Calculated properties

crystal	space group	system	method	modulus of rigidity (Hill average) [GPa]	Hill-averaged Young's modulus [GPa]	elastic stiffness coefficient c$_{11}$ [GPa]	elastic stiffness coefficient c$_{12}$ [GPa]	elastic stiffness coefficient c$_{13}$ [GPa]	elastic stiffness coefficient c$_{33}$ [GPa]
indium aluminum arsenide In$_{2}$AlAs$_{3}$	#156	same cell size and shape as In$_{2}$AlSb$_{3}$	PET-OMat-S (machine-learned potential)	22.04	44.90	44.81	1.53	-0.74	50.16